bare C54-TiSi2(001) versus amorphous SiO2 with 4.1 OH per nm², initial uptake of bis(tert-butylimido)bis(dimethylamido)molybdenum with no inhibitor, precursor at 10 Pa by transition-state theory on rev-vdW-DF2//r2SCAN+rVV10 (no better than guessing on published processes) (remark: this method missed its lab check on sticking probabilities; first steps on ideal surfaces, not a film's selectivity; one patch of a glass that a learned potential made; the slab has a lower form; this approach missed its lab check on selectivity; uptake on SiO2 may be too high; uptake on TiSi2(001) may be too high) -> log₁₀ of the uptake-rate ratio of TiSi2(001) to SiO2 at 150 °C 0.0, log₁₀ of the uptake-rate ratio of TiSi2(001) to SiO2 at 250 °C 0.0, log₁₀ of the uptake-rate ratio of TiSi2(001) to SiO2 at 350 °C 0.0